Computed values

Calculations on BaY2Te4 in No. 62 with r²SCAN+rVV10 yield a centre of gravity of the occupied Te 5p states with respect to the top of the valence band of -1.98 eV.
With r2SCAN, we obtain for Mg4PdAu5 in No. 123 a density of states at the Fermi level of 0.31 per eV per atom.